When a surface As atom (bonded to Ga, and to O and Ru of the adsorbate; 1.5 Å above the adsorbate-free surface's top heavy atom) beside intact adsorbed RuO4 on In0.5Ga0.5As(110) (clean surface) (coverage 0.69 per nm²) is calculated with r2SCAN ΔSCF on r2SCAN+rVV10 geometries (remark: its lab check passed, but had no case like this; the alloy is an ordered stand-in; its calibration, in a metal, may not carry over; a bond of the surface opens; less sure, as electrons probably drifted into a level that the hole pulls down), the EB(As 3d5/2) (adsorbate-free surface E_vac = 0, calibrated to one experimental line) is 46.75 eV.